Computed values

## SiH(a) → H(a) + Si(a) on the (110) face of molybdenum precovered with silicon at 14.3 atoms/nm², A = 1.12 nm²
harmonic transition-state theory on RPBE//rev-vdW-DF2 results
remark: the surface itself rearranges
log10 of the rate constant of the forward reaction in s⁻¹ at 200 °C: 9.9
log10 of the rate constant of the forward reaction in s⁻¹ at 300 °C: 10.4
log10 of the rate constant of the forward reaction in s⁻¹ at 400 °C: 10.8